{"formula": "Sc4AgGa12", "sg": "Im-3m", "xc": "r²SCAN", "bulk modulus B [GPa]": 86}
{"formula": "C9H11N3O2", "sg": "Cc", "xc": "r2SCAN+rVV10", "electron band mass [m_e]": 31.00}